## Rb2KScF6 (P21/c)
r2SCAN meta-GGA results
highest phonon frequency ω_max: 542 cm-1
maximum longitudinal phonon frequency at the Gamma point: 542 cm-1
average phonon frequency: 201 cm-1
Debye temperature from the mean phonon frequency: 386 K
maximum phonon gap: 101 cm-1
energy of zero-point lattice vibrations: 37.4 meV/atom